First-principles data

When BO on the (10-15) surface of ruthenium is calculated with rev-vdW-DF2, the shortest bond from adsorbate B to surface Ru is 2.17 Å, the shortest bond from adsorbate O to surface Ru is 2.21 Å and the B-O bond length within the adsorbate is 1.35 Å.